Simulation summary

Pd16SiBi7 (space group I4/mmm) was studied in DFT (r2SCAN) (remark: with spin-orbit coupling), where its energy above competing phases equals 84 meV/atom.
Within the study of a defect in DD-RSH-CAM (on r²SCAN's structures), V_N in AlN is found to have a defect's donor level by DD-RSH-CAM, below the conduction-band bottom of 1.57 eV, a defect's acceptor level by DD-RSH-CAM, above the valence-band top of 5.41 eV and a defect's deepest level by DD-RSH-CAM, from the nearer band edge of 1.57 eV.
Co3Ta2Te10 (space group C2/m) was studied in r²SCAN+rVV10, where its magnetic moment equals 0.0 μB per atom.
Within hybrid DFT (HSE06), half-Heusler HfPdSn is found to have a theoretical least direct gap of 1.76 eV and a theoretical band gap with spin-orbit coupling of 0.59 eV.
Within DFT-PBEsol, KTbS2 (space group R-3m) is found to have an energy to lift an f electron into the empty bands, in the Hubbard-I limit of 3.5 eV.
Within DFT (r2SCAN), neutral V_N in δ-HfN (μ_N at the N-rich limit) is found to have a formation energy of 3.4 eV.
Within DFT (r2SCAN), Sr4Zn3Al3Si17 (space group R3c) is found to have a volume of 21 Å³ per atom.
Within DFT (r2SCAN), SrYAgTe3 (space group Pnma) is found to have a volume of 31 Å³ per atom.
Within DFT (r2SCAN), NaW2O5(AsO4) (space group P2_12_12_1) is found to have a shear modulus of 36 GPa and a Young's modulus of 87 GPa.
Si35C37 (space group P-42m) was studied in hybrid DFT (HSE06), where its theoretical band gap equals 2.2 eV.
RbLi3Sc2Sb2Te2 (space group R3m) was studied in r²SCAN+rVV10, where its density equals 4.55 g/cm³, its energy above competing phases equals 89 meV/atom and its cohesive energy equals 3.56 eV/atom.
Within r²SCAN+rVV10, Ba2Ir3Ge3 (space group P6_3/mcm) is found to have a shear modulus of 33 GPa and a Young's modulus of 87 GPa.
Within r²SCAN+rVV10, CsZr8W60Bi8 (space group Cmmm) is found to have a formation energy of 0.0 eV per atom.
Cu_i in PbGeO4 (space group Pbcn) was studied in DFT (r2SCAN), where its volume that one added Cu atom takes up equals 24.4 Å³ and its change of the cell's net moment with one Cu atom added equals 1 μB.
In31MoO32 (space group P4mm) was studied in DFT (r2SCAN), where its formation energy equals -1.5 eV per atom.
Within hybrid DFT (HSE06), V2O5 (space group P321) is found to have a theoretical band gap of 3.4 eV. When V2O5 (Pmmn) is measured, the band gap is 2.17 eV.